Simulation summary

1. tetragonal Ag<sub>9</sub>Ga<sub>2</sub>Sn (#123): r2SCAN (remark: doubtful) density of states within about 0.4 eV of the Fermi energy 0.330 states/eV per atom
2. La6AlSb2 (P-62m), (10-10) surface, 22.0 Å film: r2SCAN density of states within about 0.2 eV of the Fermi energy 1.312 states/eV per atom
3. monoclinic SrLa<sub>2</sub>Ag<sub>2</sub>Al<sub>7</sub> (#12), point defect In<sub>Ag</sub>, on 1 of 6 sublattice sites: HSE06 energy of substitution 0.16 eV
4. KRuTeO6 (P312): PBEsol+DMFT (remark: not the ground state) largest screened d-shell local moment in the paramagnetic phase 2.381 μB, maximum instantaneous local moment of a d shell 2.698 μB
5. tetragonal CaZrV<sub>2</sub>O<sub>8</sub> (#119): GW (G₀W₀@HSE06) calculated VBM–CBM gap 4.62 eV
6. orthorhombic Cs<sub>3</sub>Ag<sub>2</sub>Cl<sub>3</sub>Br<sub>2</sub> (#69), point defect Se<sub>Cl</sub> (next to 6 Cs), on 1 of 9 sublattice sites: vdW-DF2 (remark: doubtful: it includes the strain energy of another functional's geometry) energy of substitution 3.03 eV
7. monoclinic Mn<sub>2</sub>Fe (#12), (110) slab, slab thickness = 11.7 Å: SevenNet-0 (machine-learned potential) surface energy γ 2.27 J/m^2
8. tetragonal Sc<sub>3</sub>AgIn<sub>2</sub> (#123), (110) slab, slab thickness = 7.1 Å: r2SCAN+SOC vacuum work function 3.88 eV
9. tetragonal Mg<sub>3</sub>Ga<sub>2</sub>Si<sub>3</sub>N<sub>8</sub> (#81), point defect V<sub>Mg</sub><sup>0</sup> (site 2 of 2), 32 atoms/cell: r2SCAN+D3(BJ)-ATM net spin magnetization integrated over the cell 2 μB, maximum local spin moment 0.360 μB
10. orthorhombic Cd<sub>3</sub>Zn<sub>2</sub>Se<sub>2</sub>Te<sub>3</sub> (#44): PBEsol effective mass of electrons 0.06 mₑ
11. trigonal Ba<sub>2</sub>NH (barium hydride nitride) (#164): LDA calculated VBM–CBM gap 1.38 eV
12. 2H-moly disulfide (#194): HSE12s calculated widest band gap in the vicinity of the Fermi level 1.380 eV, calculated energy separation between the highest filled and lowest empty states 1.380 eV
13. Ga5PAs2Sb2 (Cm), (010) surface, 6.1 Å film: HISS electron affinity 4.63 eV
14. PtNi6AgAl8 (Cmmm), neutral Ni vacancy (site 2 of 3), 32-atom cell: HSE06 density of states within about 0.4 eV of the Fermi energy 0.260 states/eV per atom
15. CaPtPdAl2 (P4/nmm), neutral Al-on-Pt antisite, 40-atom cell, from the pure elements: r2SCAN formation energy 2.58 eV
16. Pt3AuZn4 (P4/mmm): PBEsol (remark: without LO-TO splitting) top zone-centre optical mode 217 cm⁻¹
17. triclinic VMo<sub>2</sub>S<sub>4</sub> (#2), point defect Cr<sub>Mo</sub>, on 1 of 8 sublattice sites: r2SCAN (remark: doubtful: it includes the strain energy of another functional's geometry) energy of substitution 0.35 eV
18. monoclinic Sc<sub>5</sub>CCl<sub>8</sub> (#12), point defect N<sub>Cl</sub> (site 2 of 4), on 1 of 16 sublattice sites: mBEEF density of states within about 0.4 eV of the Fermi energy 0.355 states/eV per atom
19. monoclinic IrNi<sub>5</sub> (#8), (010) slab, slab thickness = 7.6 Å: r2SCAN magnetic moment per atom 0.81 μB/atom
20. orthorhombic La<sub>2</sub>TaN<sub>3</sub>O (#71): HSE06 calculated VBM–CBM gap 1.26 eV
21. trigonal La<sub>3</sub>RhPt<sub>2</sub>In<sub>3</sub> (#157): SOGGA density of states within about 0.4 eV of the Fermi energy 0.716 states/eV per atom
22. double perovskite strontium aluminum tantalate (#225), point defect Pd<sub>Al</sub>, on 1 of 4 sublattice sites: r2SCAN cell length a 7.855 angstrom, ⟨d<sub>NN</sub>⟩ (dopant site, 6-fold coordination) 2.028 angstrom, relative change in volume per atom 2.373 %
23. monoclinic Pb<sub>2</sub>PdCl<sub>6</sub> (#14), (001) slab, slab thickness = 8.1 Å: rev-vdW-DF2 electron affinity 4.93 eV
24. cubic Rb<sub>2</sub>KCoH<sub>6</sub> (#225), (110) slab, slab thickness = 11.7 Å: HSE06 vertical distance between the film's topmost and bottommost nuclei 10.78 angstrom, minimum atomic pair distance r<sub>min</sub> 1.530 angstrom
25. Ba4SbAs3 (P1): r2SCAN average nearest-neighbor distance for arsenic atoms 2.569 angstrom
26. monoclinic KMnCl<sub>3</sub> (potassium manganese trichloride) (#11): HSE06 (remark: not the ground state) maximum local spin moment 4.508 μB [measured: KMnCl3 (orthorhombic, Pnma): ordered moment = 3.78 μB (for Mn, 1.4 K)]
27. monoclinic HfZr<sub>2</sub>STe<sub>5</sub> (#8), 2D sheet, 2 layers thick: LDA vacuum work function 5.19 eV
28. trigonal ordered Hf<sub>0.5</sub>Zr<sub>1.5</sub>Al (#164): PET-OMAD-S (machine-learned potential) formation energy per atom -0.35 eV atom⁻¹
29. hexagonal Hf<sub>3</sub>Pd<sub>3</sub>Zn<sub>2</sub> (#193), point defect Cd<sub>Pd</sub>, on 1 of 12 sublattice sites: r2SCAN cell length a 7.888 angstrom, unit-cell edge length c 5.190 angstrom, ⟨d<sub>NN</sub>⟩ (dopant site, 11-fold coordination) 2.873 angstrom, relative change in volume per atom 0.898 %
30. ZrNH (F-43m), (110) surface, 7.0 Å film: HISS calculated VBM–CBM gap 3.03 eV
31. orthorhombic Zr<sub>3</sub>ZnO (#63): r2SCAN cell length a 3.405 angstrom, b 11.23 angstrom, unit-cell edge length c 8.857 angstrom, mass per unit volume 6.963 g/cm3, mean NN distance 2.385 angstrom, mean separation ⟨d⟩ between zirconium and its 2 closest neighbors 2.285 angstrom
32. rhombohedral SnGe<sub>4</sub>Se<sub>2</sub>Te<sub>3</sub> (#160), (11-20) slab, slab thickness = 8.3 Å: r2SCAN+SOC (remark: doubtful: it includes the strain energy of another functional's geometry) surface energy γ 0.20 J/m^2